Calculated properties

## a-InGaZnO4 terminated by OH at an areal density of 6.9 nm⁻², band of the O-H stretch of weakly hydrogen-bonded OH bonded to two Zn (one mode per cell) at the reacting site after the step O-H* + HfCl4 → O-HfCl3* + HCl, supercell cross-section 1.2 nm²
rev-vdW-DF2 results
remark: one small patch, and a learned potential made the glass; the product may have lower forms
avg. bond length (stretching bonds): 0.978 Å

## rhodium silicide RhSi in Pnma, copper at the silicon position
PBEsol on r2SCAN geometries results
remark: not checked against measurements
dissolution energy of Cu with elemental bulk Cu and Si as reference states: 2.56 eV

## ZrB2/o-ZrO2/ZrB2 stack in short circuit ((001)-oriented Pca2_1 film, Zr-terminated (0001) electrodes), film: 8 cation layers, single domain, electrodes: AlB2-type ZrB2 strained to film, interfaces: abrupt, polarization reference: cubic fluorite
TASK on r2SCAN+rVV10 geometries results
remark: the same calculation in HSE06 missed its lab check; the film became distorted at an interface
electron barrier height for polarization directed away from the interface: 1.02 eV
electron injection barrier at the electrode to which the polarization points: 0.65 eV
depth of the valence-band maximum below the electrode Fermi level (P away from the interface): 4.07 eV
Φ_p (P pointing toward the interface): 4.44 eV

## P-4m2 phase of Si3Ge with bismuth substituted for 0.521% of its silicon atoms (1.9×10²⁰ dopants per cm³), long-range-ordered alloy, q = 0 dopant with periodic images, nearest neighbors 2 Si and 2 Ge, r2SCAN lattice of the undoped host, site point group mm2, no SOC
TASK on r2SCAN geometries results
remark: not checked against measurements; another form is close in energy, and other methods may prefer it
E_C at 0.33 of ΓZ minus E_CBM (undoped host): 0.254 eV
variation with doping of E_c − E_CBM for the valley at 0.33 of the way from Γ to Z: -0.023 eV

## Eu-doped polar orthorhombic Hf0.5Zr0.5O2 (Pca2₁) with Eu on 12.5% of cation sites and charge-compensating vacancies on 3.12% of O sites, stress-free, Hf14Zr14Eu4O62 SQS supercell, one configuration
r2SCAN meta-GGA results
remark: not checked against measurements
mean optical dielectric constant: 4.74

## clean platinum (111) surface, ordered monolayer of the phosphonic acid C11H26NO3P (R-PO(OH)2 → RPO3H* + ½ H2, R = 11-aminoundecyl), areal density 4.28 nm⁻², 2-molecule supercell
rev-vdW-DF2 results
number of gauche defects in the chains: 0 per cell
average number of molecule–surface bonds: 2 per molecule
avg. bond length, adsorbate O to substrate Pt: 2.16 Å

## cleavage of the In–P bond by HF in water for the In(OH)2(H2O)-PH2 cluster model of InP, explicit solvation by 4 further H2O, 1 mol dm⁻³ etchant, mechanism in which the metal first coordinates the new ligand
PBE0-D3(BJ)/SMD//B3LYP-D4 results
remark: this method missed its lab check; the metal has fewer neighbors than in many solids, so may react far more easily than its film; the metal may hold too few waters; ωB97M-V's barriers on metals are below measured ones
maximum Gibbs energy rise from the reactants or any on- or off-path minimum to a later transition state at 25 °C: 75.5 kJ mol⁻¹
decadic logarithm of the Eyring–Polanyi rate per bond in s⁻¹ at 25 °C with etchant at 1 mol dm⁻³: -0.4

## amorphous In-Ga-Zn-O (In:Ga:Zn = 2:3:1), In atom (bonded to 5 O at 2.08 to 2.16 Å), pristine, quenched model 7
r2SCAN with semicore states results
remark: such values missed their lab check, which had only other elements; a learned potential made the glass
nuclear quadrupole interaction constant C_Q(¹¹⁵In): 314 MHz

## amorphous indium-gallium oxide (1:1 In:Ga), O atom (bonded to 2 In and 1 Ga; 3.82 Å from the defect) at interstitial H (charge -1; as a hydroxyl; nearest metals Ga at 2.4 Å, In at 2.7 Å, In at 2.8 Å, Ga at 3.0 Å and Ga at 3.1 Å)
r2SCAN meta-GGA results
remark: not checked against measurements; a learned potential made the glass; it may ionize in a larger cell; metals trap two of the electrons, and in HSE06 such forms are almost never as stable as charge +1; without the cell's charged background, about 0.2 eV higher per unit of positive charge; with the core hole its sign may differ
O 1s XPS binding energy shift (initial-state approximation) referenced to the mean of all O sites in the defect-free film: -0.27 eV
defect-induced initial-state shift in the O 1s binding energy of the same atom: -0.22 eV

## diamond cubic Si in Fd-3m, Pt on Si's site next to Sb on Si's site, charge 0, spin 1/2, about Cs symmetry, nucleus: Si with 3 Si at 2.33 to 2.35 Å and 1 Sb at 2.53 Å, 4.07 Å from the atom with the most spin
PBEsol on HSE06 geometries results
spin density integrated over the atom's Voronoi cell: 0.031 electrons

## Si–Si bond cleavage in the SiGe cluster model SiF3-Si(SiH3)2GeH3 by HF2⁻ in aqueous solution, extra explicit waters: 3, etchant: 1 M, mechanism: associative
ωB97M-V/SMD//B3LYP-D4 results
remark: this method missed its lab check; the change with temperature is unreliable
ΔG‡(80 °C, largest rise from reactants or any earlier minimum): 31.8 kJ mol⁻¹
decadic logarithm of the Eyring–Polanyi rate per bond in s⁻¹ at 80 °C with etchant at 1 mol dm⁻³: 8.2

## gas-phase reaction HfCp2Cl2 + SiH3NHSiH3 → Hf(N(SiH3)2)CpCl2 + CpH, second reactant: a molecular model of an imide bridge; surface modeled: silicon nitride
ωB97X-D3(BJ) results
entropy of reaction at 298 K and 1 bar: 5.0 J/(mol K)

## amorphous In-Ga-Zn oxide (In:Ga:Zn = 3:2:1), O atom (bonded to 1 Ga and 2 Zn; 3.80 Å from the defect) at an O vacancy (charge 0; the missing O was bonded to 2 In and 1 Ga; nearest metals In at 1.7 Å, In at 1.9 Å, Ga at 2.6 Å, Ga at 3.1 Å and Ga at 3.4 Å)
r2SCAN meta-GGA results
remark: not checked against measurements; a learned potential made the glass; with the core hole its sign may differ
O 1s XPS binding energy shift (initial-state approximation) referenced to the mean of all O sites in the defect-free film: -0.25 eV
defect-induced initial-state shift in the O 1s binding energy of the same atom: -0.05 eV

## the reaction H2* → 2 H* on Al/Co-terminated CoAl(110) precovered with 7.7 Cl per nm², 0.91 nm² cell
harmonic transition-state theory on optB88-vdW//rev-vdW-DF2 results
remark: the same calculation in rev-vdW-DF2 missed its lab check on clean surfaces' barriers; it may split as it lands; the program warned about an electronic state
log10 of the forward rate constant in s⁻¹ at 200 °C: -3.3
log10 of the forward rate constant in s⁻¹ at 300 °C: -1.1
log10 of the forward rate constant in s⁻¹ at 400 °C: 0.5

## monoclinic HfO2 in P21/c, oxygen-site vacancy adjacent to silicon at the hafnium position, 3-fold Hf-coordinated O site, mean distance 2.08 Å, total magnetic moment 0 μB for q = +2 and 1 μB for q = +1
HISS results
remark: one charge is never the lowest (negative U); such values missed their lab check
vertical emission energy for radiative capture of an electron by the defect in charge state +2: 0.26 eV
vertical photoionisation energy for electron release from charge state +1: 3.20 eV

## normal spinel MgAl2O4, nickel at an interstitial site
r2SCAN meta-GGA results
nearest-neighbour distance d_NN of Ni (neighbour: O), charge +4: 1.87 Å
nearest-neighbour distance d_NN of Ni (neighbour: O), charge +3: 1.87 Å
nearest-neighbour distance d_NN of Ni (neighbour: O), charge +2: 1.92 Å
nearest-neighbour distance d_NN of Ni (neighbour: O), charge +1: 1.84 Å
nearest-neighbour distance d_NN of Ni (neighbour: O), charge 0: 1.83 Å
nearest-neighbour distance d_NN of Ni (neighbour: O), charge -2: 1.98 Å

## Ti2N in P42/mnm, anti-rutile-type structure, in tension along [100], other stresses relaxed
r2SCAN meta-GGA results
Young's modulus E in the linear elastic regime: 144 GPa

## β-Ga2O3 in C2/m, sulfur at the oxygen position adjacent to lithium at the gallium position, charge -1, spin 1/2, on the Ga site with 4 O at a mean 1.84 Å and the O site with 3 Ga at a mean 1.91 Å, about Cs symmetry, nucleus: O with 2 Ga at 1.79 to 1.84 Å and 1 Li at 1.82 Å, 2.86 Å from the atom with the most spin, mean of 2 alike
r2SCAN on HSE06 geometries results
remark: this charge is never the stable one; in a test radical the isotropic part was over 25% off the all-electron value
¹⁷O A_iso: -23.4 MHz
A_dip(¹⁷O) (A∥ = A_iso + 2A_dip): -13.1 MHz

## zinc telluride ZnTe in F-43m, germanium at the tellurium position, charge state -2
HSE06 hybrid DFT results
on-site IFC of Ge (isotropic): 11.1 eV/Å²

## amorphous indium-gallium oxide (1:2 In:Ga), 16 O atoms (those within 4 Å of the defect) at an O vacancy holding one H (charge -1; as H on metal; the missing O was bonded to 1 In and 2 Ga; nearest metals Ga at 1.6 Å, In at 1.7 Å, Ga at 2.1 Å, Ga at 3.2 Å and Ga at 3.8 Å)
r2SCAN meta-GGA results
remark: not checked against measurements; a learned potential made the glass; metals trap two of the electrons, and in HSE06 such forms are almost never as stable as charge +1; without the cell's charged background, about 0.2 eV higher per unit of positive charge
mean initial-state chemical shift in O 1s binding energy with respect to the same sites in the defect-free host: -0.16 eV

## bare Cu(110) surface, N atom (in NH2; bonded to 2 H, and to 2 Cu of the surface; one of 2 alike) of the adsorbed product of the step N2H4 → NH2* + NH2* (N2H4 dissociates at its N-N bond), surface coverage 0.93 nm⁻²
PBEsol ΔSCF on r2SCAN+rVV10 geometries results
remark: the product may have lower forms
N 1s binding energy (referenced to the Fermi level, calibrated to one measured line): 397.80 eV

## zincblende GaAs in F-43m, hydrogen at an interstitial site adjacent to oxygen at the arsenic position, charge +1, spin 1/2, about Cs symmetry, nucleus: As with 4 Ga at 2.45 to 2.46 Å, 2.45 Å from the atom with the most spin
PBEsol on HSE06 geometries results
remark: this charge is never the stable one; the isotropic part lacks core polarization; in a test radical the isotropic part was over 25% off the all-electron value
⁷⁵As isotropic hfcc: 33.0 MHz
⁷⁵As anisotropic hyperfine constant b (A∥ = a + 2b): 12.8 MHz

## reaction Co(cyclo[C(CHCH3)CHCHCHCH])(EtCp)* → Co(EtCp)* + cyclo[C(CHCH3)CHCHCHCH]* on Co(0001)
RPBE//rev-vdW-DF2 results
remark: this method puts whole depositions too far uphill; an adsorbate's ring lies on the surface, and has nearly left its metal
energy of reaction with all species adsorbed separately: -1.50 eV

## Cl_ad on the Si-terminated NbSi2(10-12) slab already carrying 16.9 Nb adatoms per nm², cell cross-section 1.53 nm^2
optB88-vdW//rev-vdW-DF2 results
remark: the same calculation in rev-vdW-DF2 missed its lab check on clean surfaces; the surface itself rearranges; the layer rearranges into a lower form than its reference; an adsorbed state may be short-lived; the layer is metastable
adsorption energy E_ads (negative = bound): -4.97 eV
shift in adsorption energy vs. the clean surface (positive if weaker): -1.30 eV

## O impurity at the Σ9 (221)[1-10] symmetric tilt grain boundary in body-centered cubic W, solute on the W site 0.2 Å away from the interface plane, boundary area of 0.90 nm² per solute atom
r2SCAN meta-GGA results
remark: this method missed its lab check; the solute relaxes over 1 Å off that site
ΔE_seg from a bulk W interstitial site (negative = attractive): -2.76 eV

## surface reaction Co(CO)4(ads) → Co(CO)3(ads) + CO(ads) on Co/Si-terminated CoSi(100) with preadsorbed Si at a coverage of 13.7 nm⁻², cell cross-section 1.17 nm^2
r2SCAN+rVV10//rev-vdW-DF2 results
remark: the same calculation in rev-vdW-DF2 missed its lab check on clean surfaces' barriers; the saddle has no imaginary mode on a rigid slab; the surface itself rearranges; the slab's lower magnetic state isn't used; the clean surface's value is doubtful
transition-state energy relative to that on the clean surface, both referenced to the gas phase: 0.91 eV

## single Ru adatom on Ru(0001) at an Cl coverage of 0.25 ML
RPBE results
remark: not checked against measurements; the adatom is metastable, as it's lower once it enters or rearranges the surface; it may sink or react before it hops; the added element's arrangement is assumed
hopping diffusion barrier E_hop along the lowest-barrier direction: 0.675 eV

## the fourth intermediate in the aqueous cleavage of the Si-N bond of Si(NH2)(OH)2-NHSiH3 (a cluster model of silicon nitride) by water (helped by NH3), 3 further explicit waters, etchant at 1 mol/L, associative path; at this point: adduct
B3LYP-D4/C-PCM results
Si(central)–N(leaving) bond length: 2.124 Å

## product complex (PC) for NbH2F3 + H2 → NbH3F2 + HF (protolysis, gas phase), calculated as a singlet
ωB97M-V//ωB97X-D3(BJ) results
remark: not checked against measurements
enthalpy at 298 K with respect to the infinitely separated reactants: 82.2 kJ mol⁻¹

## F at the Cu(111)/TaN(0001) coincidence interface with N-terminated WC-type TaN, areal solute density 1/0.66 nm⁻², commensurate 4:3 surface cells, θ = 30°, ε(TaN) = -0.6%, -0.6%
DFT (PBEsol) results
remark: the same calculation in r2SCAN missed its lab check; an idealized interface, with no sites tried inside the TaN; the fracture surfaces are metastable
Rice-Wang change in work of separation per solute atom, solute on the TaN fracture surface (negative if embrittling): -4.39 eV

## gaseous HfCl2(OMe)2, name: dichlorodimethoxohafnium
binary-encounter-Bethe (BEB) theory on G0W0 levels//ωB97X-D3(BJ) results
remark: not checked against measurements
peak total electron-impact ionisation cross-section: 20.4 Å²
electron ionization (EI) cross-section peak energy: 76 eV

## beta-Si3N4 in P63/m, interstitial H next to interstitial H, net spin 1 μB at charge -1 and 0 μB at charge -2, in a metastable form at charge -1
DD-r2SCAN results
remark: one charge is never the lowest (negative U); the pair isn't bound at some charges; such values missed their lab check
photoluminescence linewidth at 0 K for recombination of a conduction-band electron with the defect in charge state -1: 0.97 eV
emission bandwidth at 0 K for hole capture by a center of charge -2: 0.56 eV